PBEsol predicts that a bismuth atom occupying a tin lattice site in Ruddlesden-Popper SnBa2O4 (on 1 of 5 sublattice sites) has a net spin moment of the cell of 0.971 μB and a largest spin moment on one atom of 0.196 μB. rVV10 predicts that In4Se3S (space group P2/m, no. 10) has a shear modulus (Hill average) of 13.18 GPa, a Young's modulus (Hill average) of 34.22 GPa and a Poisson's ratio (Hill average) of 0.298. PBEsol predicts that a Cu2Ti(010) slab (space group Cmcm, no. 63) (9.0 Å thin film) has a work function of 4.58 eV. HSE06 gives a CoCaSi(100) slab (space group P4/nmm, no. 129) (9.7 Å thin film) a work function of 3.38 eV.